DFT results

Within DFT (r2SCAN), zirconium indium germanide (Zr5In2Ge2) (Cmce, #64) is found to have a mean Bader charge (Zr) of 1.21 e, a mean Bader charge (In) of -1.31 e and a mean Bader charge (Ge) of -1.71 e.
NiI2F2 (Cmmm) was studied in r2SCAN+U+rVV10, where its interband ε2 (3 eV) equals 3.3 and its interband ε2 (5 eV) equals 0.90.
Within r2SCAN+rVV10, La4SbTeS2 (Imma) is found to have a states at the Fermi level per eV per atom of its element (La 5d) of 0.69, a states at the Fermi level per eV per atom of its element (La 4f) of 0.14, a states at the Fermi level per eV per atom of its element (Sb 5s) of 0.002, a states at the Fermi level per eV per atom of its element (Sb 5p) of 0.13, a states at the Fermi level per eV per atom of its element (Te 5s) of 0.002 and a states at the Fermi level per eV per atom of its element (Te 5p) of 0.086.
Hf3Cu2Zn3 (P-62m) was studied in DFT (r2SCAN), where its wavelength (dip in reflectance) equals 510 nm and its reflectance (dip in reflectance) equals 50 %.